Simulation summary

Task: estimate the r2SCAN+rVV10 result for Br/Cu(111) with 18.2 Br atoms nm⁻² adsorbed on the originally clean surface (0.66 nm² surface cell) (remark: a rebuilt layer, which a real surface needn't reach; this method missed its lab check on level shifts).
Answer: work function Φ 5.91 eV and work-function difference, modified minus unmodified surface 0.96 eV

Task: estimate the rev-vdW-DF2 result for the CH$_{3}$C adlayer on the Si-terminated Mo$_{5}$Si$_{3}$(110) surface (surface cell area 1.01 nm²).
Answer: φ (coverage 1.0 nm⁻²) 4.73 eV, average net Bader charge on each adsorbate at 1.0 nm^-2 -1.05 e, φ (coverage 3.0 nm⁻²) 4.39 eV, average net Bader charge on each adsorbate at 3.0 nm^-2 -1.04 e, φ (coverage 4.0 nm⁻²) 4.16 eV and average net Bader charge on each adsorbate at 4.0 nm^-2 -1.30 e

Task: estimate the PBEsol on rescaled r2SCAN geometries result for a freestanding 0.85 nm (110) film of Al1 Ir1 (Pm$\bar{3}$m, No. 221) (4-atomic-layer-thick film) (remark: this method missed its lab check on elements' work functions).
Answer: work function Φ 5.17 eV

Q: What does rev-vdW-DF2 give for C/γ-TiAl(110) (Al-terminated) (surface cell area 1.37 nm²) (remark: the surface itself rearranges; at best metastable in rev-vdW-DF2; lies above a mixture of thinner and denser layers in rev-vdW-DF2)?
A: The φ (coverage 8.8 nm⁻²) is 4.41 eV.

Q: What does rev-vdW-DF2 give for Ru(0001) bearing an EtCp adlayer (surface cell area 1.02 nm²)?
A: The φ (coverage 3.9 nm⁻²) is 3.52 eV and the average net Bader charge on each adsorbate at 3.9 nm^-2 is -0.47 e.

Q: What does rev-vdW-DF2 give for an adlayer of CN on N-terminated ε-TaN(10-11) (1.12 nm² cell) (remark: lies above a mixture of thinner and denser layers in rev-vdW-DF2)?
A: The φ (coverage 8.9 nm⁻²) is 7.75 eV and the average net Bader charge on each adsorbate at 8.9 nm^-2 is -0.46 e.

Task: estimate the rev-vdW-DF2 result for free-standing monolayer 1H-TaS2 with one S vacancy in the upper face (2D periodic supercell with 47 atoms).
Answer: work function (upper face) 5.92 eV

Q: What does r2SCAN+rVV10 give for a pseudomorphic Mg film on the bare Ti-terminated TiN(111) surface (2 atomic layers) (remark: the slab's magnetism may be an artefact)?
A: The Φ is 4.09 eV, the shortest interfacial bond length to substrate Ti is 3.03 Å and the layer-resolved Hirshfeld spin moment per atom of the top layer, absolute value is 0.00 Bohr magnetons.